First-principles data

1. 180° domain wall parallel to (112̄0) in Al₀.₉₁₇Mg₀.₀₄₂Zr₀.₀₄₂N (wurtzite, P6_3mc), armchair 180° wall, one random site decoration, 240 sites: r²SCAN+rVV10 a-axis lattice parameter (single domain) 3.136 Å, lattice parameter c of a single domain 4.998 Å
2. cobalt metal (Co) (space group P6₃/mmc, #194), held under 2 GPa of isotropic tension: RPBE lattice constant a 2.525 Å, unit cell dimension c 4.086 Å